Calculated properties

TiN(111) with θ(O) = 1 at the next N sites and θ(H) = 1/3 on top of the O, reaction O-H* + HfCl4 → O-HfCl3* + HCl at a full inhibitor layer of 3-hexyne (bound by hexyne + H* → C6H11*; 3.1 per nm²), cell footprint 1.62 nm², gas pressure set to 10 Pa
functional: transition-state theory on r²SCAN+rVV10
remark: not checked against measurements; from a constrained structure, not a true saddle; the true top may be higher; with estimated vibrations
Arrhenius E_a of the reaction from the adsorbed state at 250 °C: 1.37 eV
log10 of the prefactor of the reaction from the adsorbed state in s⁻¹ at 250 °C: 10.9
log10 of the forward rate constant from the adsorbed state (s⁻¹) at 250 °C: -2.3
log10 of the probability of reaction per gas-surface collision at 250 °C: -15.7